Simulation summary

| compound | system | method | remark | magnitude of the change on doping in the vacuum-level step [eV] |
|---|---|---|---|---|
| free-standing ZrO2 slab (parent phase: tetragonal P42/nmc, orientation: (101), cation layers: 6) | (hkl) on the 3.6 × 3.6 × 5.2 Å cell, 2 H2O taken up per face, 1 Sr replacing Zr plus 1 O vacancy per 45 Å² in-plane cell, dopants in the mid-film layers | LDA on r2SCAN+rVV10 geometries | not checked against measurements; includes a rearrangement of a face; sensitive to the arrangement of H | 0.15 |